DFT results

HSE06 gives a C vacancy with added 2 H near the interface of nitrided SiO2 on the polar faces of 4H-SiC (Si-face 4H-SiC(0001)/nitrided SiO₂ interface 1, 3.8 Å on the 4H-SiC side) (remark: one site in one model; not checked against measurements) a binding energy (positive if bound) relative to 2 separate atoms of interstitial H 4.9 Å into the 4H-SiC (Fermi level at the VBM of 4H-SiC) of 1.48 eV, a binding energy (positive if bound) relative to 2 separate atoms of interstitial H 4.9 Å into the 4H-SiC (Fermi level at mid-gap of 4H-SiC) of 4.59 eV and a binding energy (positive if bound) relative to 2 separate atoms of interstitial H 4.9 Å into the 4H-SiC (Fermi level at the CBM of 4H-SiC) of 1.55 eV.